Calculated properties

HSE06 run on sodium peroxide (P6₃/mmc), neutral copper at an interstitial site (Cuᵢ), cell size N_atoms = 32 finished: computed widest gap near the Fermi level = 2.351 eV, computed gap between filled and empty levels = 1.107 eV, net spin moment of the cell = 1 μB, largest spin moment on one atom = 0.373 μB
PBEsol run on A15 trichromium silicide, sodium substitutional on silicon (NaSi), substituted fraction x = 1/8 finished: substitution energy = 6.65 eV
PBEsol run on SrPuO4 (R-3m) finished: net moment = 0.33 μB per atom
SCAN+rVV10 run on SrRuCoAs₂ (I4̄m2) finished: density of states within about 0.4 eV of the Fermi level = 0.397 states/eV per atom
HSE06 run on Hf₅ZrC₃O₂ (P1) finished: computed band gap = 0.00 eV
r2SCAN run on FrTlCl₃ (110) (Fm3̄m), film thickness 15.6 Å finished: ionization potential = 6.30 eV
HSE06 run on ZnIn₂S₂Se₂ (P1) finished: computed widest gap near the Fermi level = 2.214 eV, computed gap between filled and empty levels = 2.214 eV
HSE06 run on theta-TaN (P-6m2), As substituting for Ta, 1 in 18 finished: substitution energy = 5.79 eV
HSE06 run on Ti₆GaN, (112̄0) slab, film thickness ~12 Å, plane indexed on the ordered lattice, Zr replacing the outermost Ti atoms finished: work function = 3.48 eV
HSE06 run on Pd₄Au₃In₂ (C2/m) (remark: doubtful: it includes the strain energy of another functional's geometry) finished: energy of formation = -0.49 eV per atom
HSE06 run on BaAg₂Al (P6₃/mmc) finished: density of states within about 0.2 eV of the Fermi level = 0.474 states/eV per atom
HSE06 run on HfTi₄MoN₆ (110) (C2/m), film thickness 8.6 Å finished: density of states within about 0.2 eV of the Fermi level = 0.309 states/eV per atom
HSE06 run on Al₂B₂N₃As (010) (Cm), film thickness 5.3 Å finished: ionization potential = 5.74 eV
TPSSh run on stannite copper cadmium germanium selenide (I4̄2m), strontium substitutional on cadmium (SrCd), substituted fraction x = 1/4 finished: computed widest gap near the Fermi level = 0.639 eV, computed gap between filled and empty levels = 0.639 eV [lab value: undoped Cu2CdGeSe4 (α, stannite type, I-42m): band gap = 1.29 eV]
PBEsol run on Ba5Sr2Ca5 (C2/m) finished: density of states within about 0.4 eV of the Fermi level = 1.401 states/eV per atom
r2SCAN run on niobium digermanide (P3₂12), bismuth substitutional on germanium (BiGe), substituted fraction x = 1/18 finished: lattice constant a = 5.027 Å, lattice constant c = 6.826 Å, mean distance from the doped site to its 10 nearest neighbours = 2.903 Å, change in volume per atom = 2.688 %